Simulation summary

1. In₄As₃Bi (P4̄3m, No. 215): hybrid DFT (HSE06) cell volume per atom 30.8 Å3/atom
2. CoNi₃Mn₂ (P3m1, No. 156): hybrid DFT (HSE06) density of states within about 0.2 eV of the Fermi energy 0.422 states/eV per atom, degree of spin polarisation around E_F -46.74 %, largest on-site spin moment 4.197 μB
3. ZrTiPd (P4/nmm, No. 129), +1.6% equibiaxial strain in (001): MACE-MPA-0 (machine-learned potential) lowest Γ-point phonon frequency excluding acoustic modes (imaginary reported as negative) 78.13 1/cm
4. ordered Sn₀.₅Si₀.₅O₂ (P1, No. 1): PBEsol+D3(BJ) (remark: doubtful: it includes the strain energy of another functional's geometry) formation energy from the elements -2.10 eV atom⁻¹